First-principles data

At the RPBE//rev-vdW-DF2 level, the reaction Ti(CH3CH(CH3)O)4(NH)* + H* → Ti(CH3CH(CH3)O)3(NH)* + CH3CH(CH3)OH* on N/Ti-terminated TiN(100) (remark: this method puts whole depositions too far uphill) shows a Δ_rE for separately adsorbed species of 0.06 eV. At the PBE0-D3(BJ) on r2SCAN+rVV10 geometries level, the reaction Si-O + H2 → Si-H + H-O of one molecule with one Si-O bond in a-Si2N2O (3 typical bonds, averaged) (remark: the same calculation in r2SCAN+rVV10 missed its lab check on reaction energies; a learned potential made the glass; at some sites the attacked bond doesn't fully break) shows a reaction energy relative to the gas-phase molecule and the pristine glass (negative = exothermic) of 1.91 eV. At the RPBE//rev-vdW-DF2 level, the elementary step SiIN(C(CH3)(NCH3))(CH3)* → SiI* + Me-amd* over Si-terminated RhSi(011) (structure type MnP, b < a < c setting) (Me-amd: N,N'-dimethylacetamidinate) (remark: not checked against measurements) shows a Δ_rE for separately adsorbed species of -0.01 eV. According to HSE06-D3(BJ)//r2SCAN+rVV10 with a CCSD(T) cluster correction, the etch step (*Si)Si(OH)3 + H2O(g) + H2O(g) → *SiH + H2O(g) + Si(OH)4(g) (H2O breaking the last Si-Si back bond, with a second H2O as the proton's relay; once the site has reacted with 2 H2O) on hydrogen-passivated Si0.5Ge0.5(100)-2×1 surface with a single H bonded to every dimer atom (Si–O = 1.63/1.64/1.65 Å and Si–Si = 2.36 Å at the reacting Si before scission of its 2.36 Å bond, 1.22 nm² supercell) (remark: not checked against measurements; may include the relief of strain in an etched pit; one random arrangement of the alloy) has an energy of reaction for infinitely separated reactants and products of -1.14 eV, a reaction energy from separated reactants to adsorbed products of -1.89 eV and a ΔE_des for removal of both gas-phase products of 0.75 eV. According to rev-vdW-DF2, the reaction Si(CH3)3(N(CH3)2)* → Si(CH3)2(N(CH3)2)* + CH3* on Mo(110) (remark: not checked against measurements) has a Δ_rE for separately adsorbed species of -1.41 eV. According to rev-vdW-DF2, cyclo[CCCH2CH2CHCHCH2CH]* → cyclo[CCCH2CH2CCHCH2CH]* + H* on Rh(211) (remark: not checked against measurements) has a Δ_rE for separately adsorbed species of 0.33 eV. At the optB88-vdW//rev-vdW-DF2 level, the reaction SiH3Cl* → SiH3* + Cl* on Ru/Si-terminated CsCl-type RuSi(110) (remark: not checked against measurements) shows a Δ_rE for separately adsorbed species of 0.29 eV. According to ωB97M-V//r2SCAN+rVV10, the reaction Ga(CH3)3(g) → Ga(CH3)2* + CH3* (dissociative adsorption; Ga(CH3)2 goes to the N atom and CH3 to the Al atom) at two bonded surface atoms (bare Al and bare N) on bare AlN(10-10) surface (lateral cell area of 1.23 nm²) (remark: not checked against measurements) has a reaction energy relative to the separated reactants of -2.57 eV.